* Cd3BeTe4 (I-42m): r²SCAN+rVV10 theoretical minimum direct band gap with spin-orbit coupling 1.41 eV